TlPtF6 [R-3] was studied in r2SCAN, where its electron effective mass equals 11.00 m_e.

K3YF6 [P21/c] was studied in r2SCAN, where its electron effective mass equals 0.59 m_e.

KNaPtP2 [Cmcm] was studied in r2SCAN, where its electron effective mass equals 0.18 m_e.

Within r2SCAN, LaInPO [R-3m] is found to have an electron effective mass of 1.70 m_e.

Within r²SCAN+rVV10, C20H18 [C2] is found to have an electron effective mass of 4.20 m_e.

Within r²SCAN+rVV10, HfNF [Pmmn] is found to have an electron effective mass of 0.76 m_e.

Cs2KPb2Cl7 [I4/mmm] was studied in r²SCAN+rVV10, where its electron effective mass equals 0.44 m_e.

Within r2SCAN, KNaBeH4 [P63] is found to have an electron effective mass of 1.00 m_e.